First-principles data

According to DFT (PBE), the (0001) Ga1 Ru3 surface (space group P6₃/mmc, no. 194) (6.5 Å film) has a density of states within about 0.2 eV of the Fermi level of 1.223 states/eV per atom, a spin polarisation near the Fermi level of -17.71 % and a largest spin moment on one atom of 0.317 μB.
At the DFT-LDA level, Ag2 Ge1 Li1 (space group Fm3̄m, no. 225) shows a density of states within about 0.2 eV of the Fermi level of 0.255 states/eV per atom and a mean Fermi velocity of 9.722 10⁵ m/s.
According to DFT (PBEsol), the (110) cubic zirconium(III) nitride surface (8.1 Å film) has a density of states within about 0.2 eV of the Fermi level of 0.492 states/eV per atom.
At the DFT-LDA level, zirconium(IV) telluride (space group P3̄m1, no. 164) shows a density of states within about 0.2 eV of the Fermi level of 0.344 states/eV per atom and a mean Fermi velocity of 5.430 10⁵ m/s.
According to WC, the (111) niobium stannide surface (space group Pm3̄m, no. 221) (7.2 Å film) (remark: doubtful: the k-mesh, or the interpolation on it, may be too coarse) has a density of states within about 0.2 eV of the Fermi level of 1.289 states/eV per atom.
At the r2SCAN+D3(BJ)-ATM+SOC level, a two-dimensional crystal of CdI2-type titanium(IV) telluride (1 layer) shows a density of states within about 0.2 eV of the Fermi level of 0.441 states/eV per atom.
At the DFT-LDA level, the (112̄0) C2 Mg1 Y2 surface (space group P6̄m2, no. 187) (3.7 Å film) shows a density of states within about 0.2 eV of the Fermi level of 0.534 states/eV per atom.
According to DFT-LDA, a (001)-oriented film of thorium nitride (about 13 Å thick, with Hf for the outermost Th) has a density of states within about 0.2 eV of the Fermi level of 0.432 states/eV per atom.
According to PW91, the (101) L10 AuAg surface (12.0 Å film) has a density of states within about 0.2 eV of the Fermi level of 0.291 states/eV per atom.
At the RPBE level, the (100) Co1 Fe1 Pt1 surface (space group Imm2, no. 44) (5.3 Å film) shows a density of states within about 0.2 eV of the Fermi level of 1.011 states/eV per atom, a spin polarisation near the Fermi level of -65.20 % and a largest spin moment on one atom of 2.996 μB.
According to PBEsol+D3(BJ), S (space group Pm-3m) has a density of states within about 0.2 eV of the Fermi level of 0.445 states/eV per atom and a mean Fermi velocity of 15.05 10⁵ m/s.
At the DFT (PBEsol) level, the (101̄0) hexagonal zirconium ruthenium phosphide surface (5.6 Å film) shows a density of states within about 0.2 eV of the Fermi level of 0.827 states/eV per atom.
According to r2SCAN meta-GGA, the (001) surface of Ag (space group Fm-3m) (12.4 Å film) has a density of states within about 0.2 eV of the Fermi level of 0.269 states/eV per atom.
At the DFT (PBEsol) level, the (100) Mn1 Na1 P1 surface (space group P4/nmm, no. 129) (9.3 Å film) shows a density of states within about 0.2 eV of the Fermi level of 0.526 states/eV per atom, a spin polarisation near the Fermi level of -40.85 % and a largest spin moment on one atom of 2.491 μB.
According to DFT (PBE), the (001) surface of FeB-type MnB (space group Pnma) (4.1 Å film) (remark: doubtful) has a density of states within about 0.2 eV of the Fermi level of 0.405 states/eV per atom, a spin polarisation near the Fermi level of 38.70 % and a largest spin moment on one atom of 3.081 μB.
At the vdW-DF-cx level, the (010) Au1 Pd1 Sn8 surface (space group C222, no. 21) (17.3 Å film) (remark: doubtful) shows a density of states within about 0.2 eV of the Fermi level of 0.446 states/eV per atom.
According to r2SCAN meta-GGA, Bi1 Sb1 Yb1 (space group Amm2, no. 38) (remark: doubtful) has a density of states within about 0.2 eV of the Fermi level of 0.638 states/eV per atom.
At the rev-vdW-DF2 level, the (100) N2 Nb1 Ta1 surface (space group Imm2, no. 44) (4.4 Å film) shows a density of states within about 0.2 eV of the Fermi level of 0.838 states/eV per atom.
At the DFT (PBEsol) level, the (101̄0) Ag1 Al1 surface (space group R3̄m, no. 166) (6.7 Å film) shows a density of states within about 0.2 eV of the Fermi level of 0.316 states/eV per atom.
At the PW91 level, a (001) film of ScAg2 (about 14 Å thick, with Zn for the outermost Ag) shows a density of states within about 0.2 eV of the Fermi level of 0.751 states/eV per atom.
At the DFT-LDA level, the (001) rock salt vanadium(IV) carbide surface (6.2 Å film) shows a density of states within about 0.2 eV of the Fermi level of 0.575 states/eV per atom.
At the LDA (VWN) level, a (001)-oriented film of elemental iron (about 9 Å thick, with Co for the outermost Fe) shows a density of states within about 0.2 eV of the Fermi level of 1.544 states/eV per atom, a spin polarisation near the Fermi level of -62.28 % and a largest spin moment on one atom of 2.447 μB.
At the r2SCAN+rVV10 level, Mo1 Si2 Ti1 (space group Pmn2₁, no. 31) shows a density of states within about 0.2 eV of the Fermi level of 0.438 states/eV per atom.
At the DFT (PBE) level, the (100) epsilon-Au₃In surface (9.4 Å film) shows a density of states within about 0.2 eV of the Fermi level of 0.408 states/eV per atom.